Simulation summary

* CsMnFeP₂ in Cmme: r2SCAN+rVV10 maximum atomic magnetic moment μ_max 3.60 μ_B, magnetic polarization J 0.00 T
* SrFe₂O₄ in P2₁/m: r2SCAN maximum atomic magnetic moment μ_max 3.87 μ_B, magnetic polarization J 0.00 T, lowest energy among non-FM spin configurations, referenced to FM -29 meV per magnetic atom